AtCaF (P4/nmm, #129), 2D form, thickness of 3 layers by HSE06+D3 -> mean nearest-neighbour (NN) spacing 2.707 Å, vertical distance between the top and bottom atoms 25.34 Å, average spacing between adjacent layers 9.635 Å
4H-Ag, Bi_Ag (site 1 of 2), 1-in-48 replacement by r²SCAN+SOC -> density of electronic states g(E) within roughly 0.4 eV on either side of the Fermi level 0.258 states/eV per atom
N₃Sr₃V (Cmcm, #63), neutral Vac_N (site 1 of 2), periodic cell with 28 atoms by HISS (remark: doubtful) -> computed largest gap near EF 0.891 eV
In₃Sc₂ (P4/m, #83), neutral In_Sc, 30-atom host supercell, Sc-rich regime by HSE06 hybrid DFT (remark: doubtful: it includes the strain energy of another functional's geometry) -> E_f 2.18 eV
F₁₁NaTiZr₂ (C2/m, #12), S_F (site 1 of 5), 1-in-22 replacement by DFT (PBEsol) -> density of electronic states g(E) within roughly 0.4 eV on either side of the Fermi level 0.228 states/eV per atom, near-EF spin polarization 97.19 %, net spin magnetisation per cell 3 Bohr magnetons, maximum site-projected spin moment 1.080 Bohr magnetons
Al₆Au₃Sr₂ (P31m, #157), La_Sr, 1-in-6 replacement by r2SCAN meta-GGA -> a-axis length 7.972 Å, lattice constant c 4.258 Å, doped-site bond distance d_avg, averaged over the 15 nearest neighbours 3.391 Å, change in average atomic volume -0.197 %
LuRhSn (P31m), neutral Rh-on-Sn antisite, 27-atom cell by HSEsol -> density of electronic states g(E) within roughly 0.4 eV on either side of the Fermi level 0.431 states/eV per atom
ordered Sc₀.₅Al₀.₅N (Pm, #6), neutral V_N (site 5 of 8), periodic cell with 32 atoms by r2SCAN meta-GGA -> average nearest-neighbor outward relaxation at the defect site 0.013 Å, maximum atomic displacement in the host lattice 0.096 Å
GaSiTe₄ (I4̄, #82) by r2SCAN meta-GGA -> density of electronic states g(E) within roughly 0.4 eV on either side of the Fermi level 0.614 states/eV per atom
GaPd₂SiSr (P4/nmm, #129), (100) face, 4.3 Å thick layer by HSE06 hybrid DFT -> density of electronic states g(E) within roughly 0.2 eV on either side of the Fermi level 0.291 states/eV per atom
AgInMg₂Te₄ (I4̄2m, #121), Cd_In, 1-in-5 replacement by r2SCAN meta-GGA -> substitution energy 0.92 eV
Ac₂Cu₂O₅ (C2/m, #12), (110) face, 7.8 Å thick layer by HISS (remark: doubtful: it includes the strain energy of another functional's geometry) -> surface energy per unit area 0.65 J m-2